CuBiSeCl2 (Cmcm), on the lattice of CuBiSCl2; optB88-vdW; conduction-band effective mass 0.35 m_e
indium monosulfide (P6_3/mmc, no. 194); PBE+D3(BJ); conduction-band effective mass 0.14 m_e; vs expt.: InS (orthorhombic, Pnnm): electron mass 0.4 m_e